At the DFT-PBEsol level, the Bi2LaSb2(001) surface (Cmcm) (d_slab = 9.5 Å) shows a surface energy γ of 0.52 J m-2.

According to DFT-PBEsol, the (10-10) surface of PdNi5 (P-3m1) (4.4 Å film) has a surface energy γ of 2.37 J m-2.

At the r2SCAN+SOC level, the yttrium hypocarbide(11-20) surface (P-3m1) (d_slab = 3.5 Å) (remark: doubtful: it includes the strain energy of another functional's geometry) shows a surface energy γ of 1.04 J m-2.

At the DFT-HSE06 level, the (100) surface of YPd3Au4 (Immm) (9.9 Å film) (remark: doubtful: it includes the strain energy of another functional's geometry) shows a surface energy γ of 1.28 J m-2.

According to r2SCAN+rVV10, the Ga3Co2Ti3(10-10) surface (P-62m) (d_slab = 11.4 Å) has a surface energy γ of 2.72 J m-2.

According to EAM (force field), the PtZr2Mg(110) surface (P4mm) (d_slab = 4.7 Å) has a surface energy γ of 1.40 J m-2.

According to MACE-MPA-0 (machine-learned potential), the RhIrW(010) surface (P2_1/m) (d_slab = 10.8 Å) has a surface energy γ of 2.53 J m-2.

According to DFT (LDA), the Pd5Se(010) surface (C2/m) (d_slab = 4.3 Å) (remark: doubtful: it includes the strain energy of another functional's geometry) has a surface energy γ of 1.49 J m-2.